Computed values

VNiAs2 (space group Pnma) by DFT-r2SCAN → colour parameter L* 76, CIE 1976 a* coordinate 1, b* (CIELAB color) 2, colour coordinate C* (CIELAB) 2
Hf₄N₅Sc (space group R3̄m) by DFT-r2SCAN → mean atoms-in-molecules (AIM) charge on Sc 1.78 e, mean atoms-in-molecules (AIM) charge on Hf 2.06 e, mean atoms-in-molecules (AIM) charge on N -2.00 e
Ag₂FePd₈ (space group C2/m) by DFT-r2SCAN → Fe–Pd nearest-neighbor distance 2.69 Å, minimum Pd–Pd interatomic distance 2.69 Å, Pd–Ag nearest-neighbor distance 2.79 Å
F₁₂K₆Tl (space group R3̄) by r²SCAN shifted to the HSE06 gap → E_onset (direct absorption, α = 1/μm) 3.33 eV, calculated blueshift of the absorption onset from the bandgap 0.18 eV, E_onset (direct absorption, α = 10/μm) 4.98 eV, α at 589 nm (direct transitions only) 0.00 per μm, maximum theoretical PV efficiency for a 0.5-micrometer-thick absorber (direct absorption only) 0.7 %